DFT results

wurtzite-derived Mg2SbN3 (Cmc21) by vdW-DF3-opt2 (remark: doubtful: it includes the strain energy of another functional's geometry) => E_f -0.50 eV atom⁻¹
ordered Mg₀.₅Zn₂.₅Hf₂ (P4/mmm) by PET-MAD-S 1.6 (machine-learned potential) (remark: doubtful: it relaxed to a cell whose proportions differ from the given one's by over 8%) => E_f -0.21 eV atom⁻¹
CaRh₂Ge₂ (P4/nmm) by HSE06 hybrid DFT (remark: doubtful: it includes the strain energy of another functional's geometry) => E_f -0.88 eV atom⁻¹
Ta₂SnO₆ (C2/m) by BLYP => E_f -2.76 eV atom⁻¹
CdHg3S2TeSe (Amm2) by DFT-LDA (remark: doubtful: it includes the strain energy of another functional's geometry) => E_f -0.23 eV atom⁻¹
In8Al4P6SbAs5 (Cm) by PET-OMat-S (machine-learned potential) => E_f -0.29 eV atom⁻¹
Fe₃Ni₃Pt₈In₂ (Fmm2) by OFR2 (remark: doubtful: it includes the strain energy of another functional's geometry) => E_f -0.26 eV atom⁻¹
ordered Cd₀.₅Zn₀.₅S (I-42d) by HSE06 hybrid DFT => E_f -0.84 eV atom⁻¹
CrMoPt₂Pd₂ (Pmm2) by MS1 (remark: doubtful: it includes the strain energy of another functional's geometry) => E_f -0.16 eV atom⁻¹
Ag₂HgGeS₄ (I-4) by DFT-LDA (remark: doubtful: it includes the strain energy of another functional's geometry) => E_f -0.27 eV atom⁻¹
AlGeO₃ (P-31m) by RPA@r²SCAN => E_f -2.54 eV atom⁻¹
AcZn₂VN₄ (I-42m) by BEEF-vdW (remark: doubtful: it includes the strain energy of another functional's geometry) => E_f -0.62 eV atom⁻¹
Pb₃Mg₂Sn₃S₈ (Cm) by PET-MAD-S 1.6 (machine-learned potential) (remark: doubtful: it relaxed to a cell whose proportions differ from the given one's by over 8%) => E_f -0.81 eV atom⁻¹
Ti₂Pt₂InSb (I-42d) by DFT (PBEsol) => E_f -0.77 eV atom⁻¹
Rh₃Co₄Ti (Pmm2) by MS0 (remark: doubtful: it includes the strain energy of another functional's geometry) => E_f -0.16 eV atom⁻¹
ScCuSnSe₂Te (Cmcm) by r2SCAN meta-GGA => E_f -0.86 eV atom⁻¹
Ga₃NP₂ (Imm2) by r²SCAN+rVV10 => E_f -0.44 eV atom⁻¹
Ca₃Ga₄Si₂ (C2/m) by HSE06 hybrid DFT (remark: doubtful: it includes the strain energy of another functional's geometry) => E_f -0.49 eV atom⁻¹
Mg₅Bi (R32) by DFT (PBEsol) => E_f -0.05 eV atom⁻¹
TiFeP (P-62m) by PET-OMat-S (machine-learned potential) => E_f -1.03 eV atom⁻¹
Hf4S4TeSe3, sheet by DFT (PBEsol) => E_f -1.39 eV atom⁻¹
ordered CdSn₀.₅Ge₀.₅PAs (C2) by DFT (PBEsol) => E_f -0.08 eV atom⁻¹
Al₅GaSe₆ (Cm) by r²SCAN+D3(BJ) => E_f -0.80 eV atom⁻¹
SnPbO₃ (R-3) by rev-vdW-DF2 (remark: doubtful: it includes the strain energy of another functional's geometry) => E_f -1.59 eV atom⁻¹